Task: estimate the MACE-MPA-0 (machine-learned potential) result for trigonal GaAl2B3N6 (space group P3m1).
Answer: volume 8.4 Å³/atom